Crystal & Case & Theory & Remark & Final-state (screening) part of the Al 2p3/2 shift (relative to the substrate's own line) [eV] \\
\hline
AlN(0001), with NH2 on three in four of the top Al atoms and NH3 on the rest & Al atom (bonded to 3 C, and to N of the surface) of intact adsorbed AlMe3, coverage 1.00 per nm² & r2SCAN ΔSCF on r2SCAN+rVV10 geometries & its lab check passed, but had no case like this; the slab has an unscreened polarization field & 0.43 \\